Computed values

According to DFT (r2SCAN), monoclinic Mg3 S1 Se2 (Cc) has a density ρ of 2.92 g/cm3, a decomposition energy (negative if stable) of 17 meV/atom and an E$_{coh}$ per atom of 3.71 eV atom⁻¹.